Crystal; Case; Functional; Remark; Core-level C 1s binding-energy shift (relative to C bonded to 2 H and 2 C in gaseous Ru(EtCp)2) [eV]
bare m-ZrO2(-111) surface; "C atom (bonded to 2 H and 2 C; one of 2 alike) of intact adsorbed Ru(EtCp)2, coverage 0.75 per nm²"; PBEsol ΔSCF on r²SCAN+rVV10 geometries; not checked against measurements; -0.01